Simulation summary

compound	system	functional	remark	result
the aqueous cleavage of the Si-F bond of Si(SiH3)3-F (a cluster model of silicon after a halogen's etch) by OH⁻	4 further explicit waters, etchant at 1 mol/L, associative path	ωB97M-V/C-PCM//B3LYP-D4	this method missed its lab check	free energy of activation ΔG_act (25 °C, max. rise from reactants or any prior minimum) 17.5 kJ/mol; log10 of the Eyring rate constant per bond (s⁻¹) at 25 °C and 1 M etchant 9.7
Si–O bond cleavage in Si(OH)3-OAl(OH)2(H2O) (aluminum silicate cluster model) by HF with H3O⁺ in aqueous solution	microsolvated by 3 additional H2O, c(preassociated etchant) = 1 mol/L, competing associative path, not the lowest path found	r²SCAN-D4/SMD//B3LYP-D4	this method missed its lab check; the metal has fewer neighbors than in many solids, so may react far more easily than its film; the metal may hold too few waters; forms with a further bridge, which can be much lower, were left out	free energy of activation ΔG_act (25 °C, max. rise from reactants or any prior minimum) 51.3 kJ/mol
the aqueous oxidation of the Ge-H bond of GeH2(GeH3)-H (a cluster model of germanium) by HO2⁻	3 further explicit waters, etchant at 1 mol/L, one-step oxidation	r²SCAN-D4/SMD//B3LYP-D4	this method missed its lab check; B3LYP-D4 and ωB97M-V disagree, so the saddle may be misplaced; ωB97M-V's barriers for Ge and SiGe are far above those from measured etch rates	free energy of activation ΔG_act (25 °C, max. rise from reactants or any prior minimum) 82.8 kJ/mol; log10 of the Eyring rate constant per bond (s⁻¹) at 25 °C and 1 M etchant -1.7
the aqueous cleavage of the Si-N bond of Si(OH)3-NH2 (a cluster model of silicon nitride) by H3PO4 with H3O⁺	3 further explicit waters, etchant at 1 mol/L, its parts already together, associative path	PBE0-D3(BJ)/SMD//B3LYP-D4	this method missed its lab check; ωB97M-V's Si-N barriers are far below those from measured etch rates	free energy of activation ΔG_act (25 °C, max. rise from reactants or any prior minimum) 24.1 kJ/mol; log10 of the reaction rate per bond in 1/s from the Eyring equation at 25 °C with the preassociated etchant complex at 1 M 8.6
aqueous-phase scission of the tungsten–oxygen bond in WO2(OH)-OWO2OH (a molecular model for WO3) by the HF2⁻ ion	1 M etchant, 3 extra explicit solvent waters, competing path to the lowest found, bond from metal to incoming group forms first	ωB97M-V/C-PCM//B3LYP-D4	this method missed its lab check; the metal has fewer neighbors than in many solids, so may react far more easily than its film; the metal may hold too few waters; ωB97M-V's barriers on metals are below measured ones; forms with a further bridge, which can be much lower, were left out	free energy of activation ΔG_act (25 °C, max. rise from reactants or any prior minimum) 51.5 kJ/mol
Si(OH)3–N(CH3)2 + H2O (aqueous Si–N cleavage assisted by H3PO4, SiCN cluster model)	1 M etchant, 3 more waters treated explicitly, associative channel	PBE0-D3(BJ)/SMD//B3LYP-D4	this method missed its lab check; ωB97M-V's Si-N barriers are far below those from measured etch rates	activation free energy at 25 °C (largest rise from the reactants or any earlier minimum, on or off the pathway) 28.5 kJ/mol; log10 of the Eyring rate constant per bond (s⁻¹) at 25 °C and 1 M etchant 7.8
aqueous-phase scission of the silicon–germanium bond in Si(GeH3)2F-GeH3 (a molecular model for SiGe) by the HF2⁻ ion	1 M etchant, 3 more waters treated explicitly, associative channel	ωB97M-V/SMD//B3LYP-D4	this method missed its lab check; rough, as its top isn't a saddle; ωB97M-V's barriers for Ge and SiGe are far above those from measured etch rates	free energy of activation ΔG_act (25 °C, max. rise from reactants or any prior minimum) 55.0 kJ/mol; log10 of the Eyring rate constant per bond (s⁻¹) at 25 °C and 1 M etchant 3.1; log10 of the dilute-limit bimolecular TST rate constant per bond in M⁻¹ s⁻¹ at 25 °C 3.1
aqueous cleavage of the Si-N bond of Si(NH2)3-NH2 (a cluster model of silicon nitride) by acetic acid	1 M etchant, 3 more waters treated explicitly, associative channel	ωB97M-V/SMD//B3LYP-D4	this method missed its lab check; ωB97M-V's Si-N barriers are far below those from measured etch rates	free energy of activation ΔG_act (25 °C, max. rise from reactants or any prior minimum) 22.7 kJ/mol; log10 of the Eyring rate constant per bond (s⁻¹) at 25 °C and 1 M etchant 8.8; log10 of the dilute-limit bimolecular TST rate constant per bond in M⁻¹ s⁻¹ at 25 °C 8.8
Si(OSiH3)2(OH)–OSiH3 + H2O (aqueous Si–O cleavage assisted by NH3, SiO2 cluster model)	1 M etchant, 3 more waters treated explicitly, associative channel	r²SCAN-D4/SMD//B3LYP-D4	this method missed its lab check	free energy of activation ΔG_act (25 °C, max. rise from reactants or any prior minimum) 48.8 kJ/mol; log10 of the Eyring rate constant per bond (s⁻¹) at 25 °C and 1 M etchant 4.2
H3PO4-induced Si–O bond rupture in the HSQ model compound SiH2(OSiH3)–OSiH3 in aqueous media	1 M etchant, 3 more waters treated explicitly, associative channel	ωB97M-V/SMD//B3LYP-D4	this method missed its lab check	free energy of activation ΔG_act (25 °C, max. rise from reactants or any prior minimum) 69.1 kJ/mol; log10 of the Eyring rate constant per bond (s⁻¹) at 25 °C and 1 M etchant 0.7; log10 of the dilute-limit bimolecular TST rate constant per bond in M⁻¹ s⁻¹ at 25 °C 0.7
the aqueous cleavage of the Si-O bond of Si(CH(CH3)2)(OH)2-OSiH3 (a cluster model of a low-k film or a silane's monolayer) by HF with H3O⁺	3 further explicit waters, etchant at 1 mol/L, its parts already together, associative path	ωB97M-V/C-PCM//B3LYP-D4	this method missed its lab check	free energy of activation ΔG_act (25 °C, max. rise from reactants or any prior minimum) 68.3 kJ/mol; log10 of the reaction rate per bond in 1/s from the Eyring equation at 25 °C with the preassociated etchant complex at 1 M 0.8
rupture of the silicon–oxygen bond of the low-k organosilicate model compound Si(CH3)(OH)2-OSiH3 by the F⁻ anion in an aqueous medium	1 M etchant, 3 more waters treated explicitly, associative channel	ωB97M-V/SMD//B3LYP-D4	this method missed its lab check	free energy of activation ΔG_act (25 °C, max. rise from reactants or any prior minimum) 64.0 kJ/mol; log10 of the Eyring rate constant per bond (s⁻¹) at 25 °C and 1 M etchant 1.6; log10 of the dilute-limit bimolecular TST rate constant per bond in M⁻¹ s⁻¹ at 25 °C 1.6